{"compound": "Y8NiGa2", "space_group": "C2/m", "method": "r2SCAN", "DOS at the Fermi level [per eV per atom]": 0.74}
{"compound": "Ca3Ba3As4P2", "space_group": "P-62m", "method": "r²SCAN+rVV10 shifted to the HSE06 gap", "refractive index in the long-wavelength limit": 2.73, "high-frequency dielectric constant": 7.43, "refractive index n (λ = 589 nm)": 3.28, "optical anisotropy Δn in the long-wavelength limit": 0.486, "double refraction for 589 nm light": 1.035, "direct optical absorption onset E_onset at 1 μm⁻¹ [eV]": 1.63}
{"compound": "Sn2Rh2Mg3", "space_group": "R-3m", "method": "r2SCAN", "Im ε_inter at ħω = 0.5 eV": 20, "Im ε_inter at ħω = 0.75 eV": 18, "Im ε_inter at ħω = 1 eV": 17, "Im ε_inter at ħω = 1.25 eV": 15, "Im ε_inter at ħω = 1.5 eV": 11, "Im ε_inter at ħω = 2 eV": 17}
{"compound": "PuMn2CsCl8", "space_group": "R-3", "method": "r²SCAN+U", "total magnetic moment per atom [μB per atom]": 1.25}
{"compound": "GaY3Si", "space_group": "Cmmm", "method": "r2SCAN", "400–700 nm absorption cross section per volume of a sphere in water in the small-particle limit [μm²/μm³]": 21, "700–1350 nm absorption cross section per volume of a sphere in water in the small-particle limit [μm²/μm³]": 5.1}
{"compound": "Au6Y2Si3", "space_group": "P-62m", "method": "r2SCAN", "ħω_p [eV]": 3.88, "root-mean-square Fermi velocity [×10⁵ m/s]": 5.66, "bulk resistivity × electron mean free path [×10⁻¹⁶ Ω m²]": 19.5, "ω_p,min [eV]": 2.81, "maximum plasma energy ħω_p [eV]": 5.42, "figure of merit ρλ along the optimal transport axis [×10⁻¹⁶ Ω m²]": 10.7}
{"compound": "C9H10BrIO", "space_group": "P-1", "method": "r²SCAN+rVV10", "hull distance [meV/atom]": 214, "cohesive energy per atom [eV/atom]": 4.55, "volumetric mass density [g/cm³]": 2.24, "formation energy E_f calculated with spin–orbit coupling (SOC) [eV/atom]": -0.075}
{"compound": "Cu2SrP2", "space_group": "I4/mmm", "method": "r2SCAN", "lightness (L*)": 72, "colour parameter a*": -1, "CIELAB b*": 2, "chroma C*": 2}
{"compound": "RuCa3LiO6", "space_group": "R-3c", "method": "r2SCAN", "average Bader volume per Li atom [Å3]": 3.2, "average Bader volume per Ca atom [Å3]": 11.5, "average Bader volume per Ru atom [Å3]": 9.4, "average Bader volume per O atom [Å3]": 14.0}
{"compound": "Pd4Sc3", "space_group": "R-3", "method": "r2SCAN", "DOS at the Fermi level [per eV per atom]": 0.48}
{"compound": "copper selenite (CuSeO3)", "space_group": "Pbca", "method": "r2SCAN", "electron effective mass m* [m0]": 4.60}
{"compound": "DyCaNaF6", "space_group": "P3", "method": "r2SCAN", "magnitude of C_Q(Ca) [MHz]": 0.372, "highest NQR transition frequency for Ca [MHz]": 0.080}